{"compound": "an isolated pair of neutral Si and Zr atoms", "system": "lowest electronic state found, relative to the separate atoms", "method": "scalar-relativistic ωB97M-V", "remark": "not checked against measurements", "interaction energy (1.1 Å apart) [eV]": 71.35, "interaction energy (1.2 Å apart) [eV]": 46.01, "interaction energy (1.3 Å apart) [eV]": 29.26, "interaction energy (1.4 Å apart) [eV]": 18.31, "interaction energy (1.5 Å apart) [eV]": 11.08, "interaction energy (1.6 Å apart) [eV]": 6.419}